| Crystal | Symmetry | System | Method | Remark | Substitution energy [eV] |
|---|---|---|---|---|---|
| Mn$_{3}$CrS$_{6}$ | R$\bar{3}$ | zinc incorporated on the manganese sublattice (ZnMn) (site 2 of 2), 1/9 substitution | PET-OMat-S (machine-learned potential) | - | 0.7 |
| L12 Al$_{3}$Ti | - | sodium incorporated on the titanium sublattice (NaTi), 1/8 substitution | DFT (r2SCAN) | - | 2.0 |
| AuPdTi$_{6}$ | Pm$\bar{3}$ | copper incorporated on the palladium sublattice (CuPd), 1/4 substitution | DFT (LDA) | doubtful: it includes the strain energy of another functional's geometry | 1.2 |
| Hf2Ge | I4/mcm | Mg substituting for Hf, 1 in 16 | r2SCAN+SOC | doubtful: it includes the strain energy of another functional's geometry | 1.8 |
| PdIr$_{2}$Y$_{3}$ | C2/m | nickel incorporated on the palladium sublattice (NiPd), 1/4 substitution | optB88-vdW | doubtful: it includes the strain energy of another functional's geometry | 1.1 |
| WMoPt2 | Pm | Ta substituting for Mo (next to 2 Mo, 8 Pt and 2 W), 1 in 8 | DFT (PBEsol) | - | -0.5 |
| Cu$_{2}$LiSbSe$_{4}$ | I$\bar{4}$2m | tin incorporated on the antimony sublattice (SnSb), 1/4 substitution | r2SCAN+SOC | doubtful: it includes the strain energy of another functional's geometry | -0.8 |
| Nb$_{3}$Te$_{4}$ | P6$_{3}$/m | magnesium incorporated on the niobium sublattice (MgNb), 1/18 substitution | DFT (LDA) | doubtful: it includes the strain energy of another functional's geometry | 0.5 |
| RaB$_{2}$SnO$_{6}$ | R$\bar{3}$ | sulfur incorporated on the oxygen sublattice (SO), 1/18 substitution | DFT (PBEsol) | - | 3.4 |
| ZrO2 | Pca21 | Y substituting for Zr, 1 in 8 | hybrid DFT (HSE06) | doubtful: it includes the strain energy of another functional's geometry | 2.6 |
| In$_{4}$Ca$_{3}$Ge$_{2}$ | P31m | lead incorporated on the indium sublattice (PbIn) (12-fold site), 1/12 substitution | hybrid DFT (HSE06) | doubtful: it includes the strain energy of another functional's geometry | 0.4 |
| Co$_{3}$MoSi$_{5}$ | I$\bar{4}$m2 | iridium incorporated on the cobalt sublattice (IrCo) (next to 8 Si), 1/12 substitution | SevenNet-0 (machine-learned potential) | - | 0.4 |
| HfW2TiSi4 | Pm | Al substituting for Si (site 1 of 4), 1 in 16 | DFT (PBEsol) | - | 0.8 |
| Ag$_{2}$CoSc$_{6}$ | Amm2 | yttrium incorporated on the scandium sublattice (YSc) (site 2 of 4), 1/18 substitution | r2SCAN+rVV10 | doubtful: the cells may differ in a second way, such as a distortion that only some of them made, so their differences needn't come from the stated change | 0.1 |
| TaSi$_{2}$ | P3$_{2}$12 | molybdenum incorporated on the silicon sublattice (MoSi), 1/18 substitution | mBEEF | doubtful: it includes the strain energy of another functional's geometry | 2.2 |
| NbTa$_{2}$ZrN$_{4}$ | P4mm | hafnium incorporated on the zirconium sublattice (HfZr), 1/4 substitution | MACE-MPA-0 (machine-learned potential) | - | -0.3 |
| In5Al3As4Sb4 | R3m | Se substituting for Sb (site 4 of 4), 1 in 12 | MACE-MPA-0 (machine-learned potential) | - | -0.5 |
| Al$_{4}$W | Cm | indium incorporated on the aluminum sublattice (InAl) (site 2 of 7), 1/24 substitution | MACE-MPA-0 (machine-learned potential) | - | 1.0 |
| Sb$_{2}$AsS$_{2}$ | C2/m | tantalum incorporated on the antimony sublattice (TaSb) (5-fold site), 1/12 substitution | BEEF-vdW | - | -0.6 |
| chalcopyrite-type CuPN$_{2}$ | - | cobalt incorporated on the phosphorus sublattice (CoP), 1/8 substitution | DFT (PBEsol) | - | 2.7 |
| Al$_{3}$Ga$_{4}$P$_{7}$ | Imm2 | tin incorporated on the gallium sublattice (SnGa) (site 1 of 2), 1/8 substitution | DFT (LDA) | doubtful: it includes the strain energy of another functional's geometry | 1.7 |
| Ag3PS4 | Pmn21 | Sn substituting for Ag (site 1 of 2), 1 in 12 | r2SCAN-L | doubtful: it includes the strain energy of another functional's geometry | 0.8 |
| HgCu$_{2}$I$_{4}$ | P$\bar{4}$2m | indium incorporated on the mercury sublattice (InHg), 1/4 substitution | DFT (r2SCAN) | - | 0.0 |
| Pb$_{5}$Mg$_{2}$S$_{4}$Se$_{3}$ | Cm | bismuth incorporated on the selenium sublattice (BiSe) (site 2 of 3), 1/9 substitution | DFT (r2SCAN) | - | 2.9 |
| Mg2InPN4 | Pmn21 | Hg substituting for In, 1 in 8 | MACE-MPA-0 (machine-learned potential) | - | 2.3 |
| Mo$_{5}$Ti$_{5}$Ge$_{3}$Si$_{3}$ | Cm | hafnium incorporated on the titanium sublattice (HfTi) (next to 2 Ge, 2 Mo, 3 Si and 4 Ti), 1/10 substitution | DFT (PBEsol) | - | 0.2 |
| CuBa$_{2}$O$_{3}$ | Immm | cerium incorporated on the barium sublattice (CeBa), 1/10 substitution | hybrid DFT (HSE06) | doubtful: it includes the strain energy of another functional's geometry | -3.3 |
| TiRu4Al3 | I4/mmm | Pt substituting for Ru, 1 in 16 | hybrid DFT (HSE06) | - | -1.8 |
| Ba$_{4}$B$_{2}$N$_{4}$O | Cmce | aluminum incorporated on the boron sublattice (AlB), 1/8 substitution | r2SCAN+rVV10 | doubtful: it includes the strain energy of another functional's geometry | 3.6 |
| Pd$_{5}$YSi | P4/mmm | nickel incorporated on the palladium sublattice (NiPd) (12-fold site), 1/20 substitution | r2SCAN+rVV10 | - | 1.2 |
| scheelite HfGeO$_{4}$ | - | palladium incorporated on the hafnium sublattice (PdHf), 1/8 substitution | DFT (PBEsol) | - | 11.7 |
| Ta$_{2}$Ba$_{3}$LiO$_{9}$ | P$\bar{3}$m1 | niobium incorporated on the tantalum sublattice (NbTa), 1/6 substitution | DFT (PBEsol) | - | 0.6 |